Simulation summary

PBEsol predicts that a (10-10) film of Pd3PtTe4 (about 7 Å thick, with S for the outermost Te) has a WF of 5.5 eV.
LDA (VWN) gives monoclinic Hf2ZrS4Se2 (C2/m) a calculated E_gap of 0.6 eV.
rev-vdW-DF2 gives the point defect Se_S^0 in orthorhombic ordered GeS0.5Se0.5 (Pmn2_1) (vs. pure elements, 32 atoms/cell) an E_f of 0.3 eV.
LDA predicts that a sheet of ZrSSe (P3m1) (1 layer) (remark: doubtful) has an electron affinity of 5.5 eV.